Calculated properties

[r²SCAN, initial state alone] AgS (space group P3₂), element: S: site-averaged S 2p3/2 BE (initial-state approximation) = 161.83 eV, range of initial-state S 2p3/2 binding energies across sites = 1.74 eV